Computed values

[PET-OMat-S (machine-learned potential)] TiTaCu in P4/nmm, tetragonal: shear modulus (Hill average) = 45.99 GPa, Young's modulus (Hill average) = 124.4 GPa, elastic constant C11 = 174.0 GPa, elastic constant C12 = 135.8 GPa, elastic constant C13 = 108.8 GPa, elastic constant C33 = 209.3 GPa
[r²SCAN] AgCd2InSe2S2 in Fmm2, orthorhombic: lowest optical phonon at the zone centre (negative if imaginary) = 36.96 cm⁻¹
[MACE-MPA-0 (machine-learned potential)] Ti3Al5 in Fmm2 (remark: without LO-TO splitting): highest zone-center phonon = 292 cm⁻¹
[MACE-MPA-0 (machine-learned potential)] Sr2AgP in R-3m, rhombohedral: volume = 33.0 Å³ per atom